| crystal | symmetry | system | functional | electron affinity [eV] |
|---|---|---|---|---|
| KAl2(PO4)2(OH)·4H2O | Pba2 | (010) surface, ending in O over H, O (out of OH), H (out of OH) and O, from the bulk band edges | r2SCAN+rVV10 | 1.7 |
| AgPdZr2F11 | C2/m | (100) surface, ending in F over F and 2 F, from the bulk band edges | HSE06 | 5.3 |